## wurtzite CdSe (P63mc), +2.4% biaxial strain in the (0001) plane, other dimensions held
PET-OMAD-S (machine-learned potential) results
lowest Γ-point phonon frequency excluding acoustic modes (imaginary reported as negative): 36.09 cm^-1